Formula & Space group & Method & Result \\
\hline
Y$_{2}$Fe$_{2}$Al & No. 71 & r²SCAN & plasma energy ħω_p 2.37 eV; root-mean-square Fermi velocity 2.44 ×10⁵ m/s; ρλ 23.7 ×10⁻¹⁶ Ω m²; lowest plasma frequency ω$_{p}$ 1.90 eV; largest principal value of ω$_{p}$ 2.96 eV; best-axis ρλ 16.8 ×10⁻¹⁶ Ω m² \\
C$_{18}$H$_{8}$N$_{2}$ & No. 14 & r2SCAN+rVV10 & computed minimum direct energy gap 2.10 eV \\
RbGd$_{2}$AgS$_{4}$ & No. 63 & r2SCAN+rVV10 & electron effective mass along a 0.45 m0; electron effective mass along [010] 1.4 m0; effective mass of electrons along the crystallographic c axis 11 m0 \\
Sc$_{2}$AgZn$_{3}$ & No. 69 & r²SCAN & hyperbolic window width 0.00 eV; average interband ε₂ between 800 and 2500 nm 31 \\
CuRuO4 & P21/c & r²SCAN & average volume per atom 10 A^3/atom \\
Fe$_{2}$PdAu & No. 123 & r²SCAN & optical reflectivity R at 450 nm 51 %; optical reflectivity R at 550 nm 60 %; optical reflectivity R at 633 nm 66 %; optical reflectivity R at 650 nm 66 % \\
Y$_{3}$CrAl$_{3}$Sn$_{2}$ & No. 189 & r²SCAN & logarithmic volume derivative of the magnetic moment 0.68; bulk modulus −V(∂P/∂V) 75.5 GPa \\
Zr2PtGa2 & C2/m & r²SCAN & imaginary part of the interband dielectric function at 3 eV 13; imaginary part of the interband dielectric function at 5 eV 10 \\
Ga$_{10}$Si$_{2}$O$_{19}$ & No. 36 & r²SCAN & E(VB) − E(VB−1) 0.00 eV \\
InCrSnF6 & P3m1 & HSE06 & computed minimum direct energy gap 3.50 eV; computed E$_{gap}$ with SO coupling 3.48 eV \\
V$_{2}$ZnC & No. 160 & r²SCAN & electron occupation of the 3d subshell per vanadium atom 4.0; E$_{F}$-referenced center of mass of the occupied V 3d partial DOS -2.34 eV; electron occupation of the 3d subshell per zinc atom 9.9; E$_{F}$-referenced center of mass of the occupied Zn 3d partial DOS -6.93 eV; electron occupation of the 2p subshell per carbon atom 3.3; E$_{F}$-referenced center of mass of the occupied C 2p partial DOS -4.57 eV \\
MgMnSn & P4/nmm & r²SCAN & G-modulus 29.8 GPa; tensile modulus 75.6 GPa; lateral contraction ratio ν 0.27; D$_{calc}$ 5.23 g/cm^3; bulk modulus −V(∂P/∂V) 54.4 GPa; A^U 0.33 \\
Nb2Ru3Al & Cmmm & r²SCAN & average volume per atom 15 A^3/atom \\
EuReO$_{4}$ & No. 63 & r²SCAN & NN Re–O separation 1.88 angstrom; NN Eu–O separation 2.40 angstrom \\
Nb$_{6}$PtGe & No. 200 & r²SCAN & real dielectric function ε$_{1}$(633 nm) -8.5; ε$_{2}$ at 633 nm 38 \\
ScMn$_{3}$B$_{2}$ & No. 191 & r²SCAN & NN Mn–B separation 2.11 angstrom; NN Sc–B separation 2.96 angstrom \\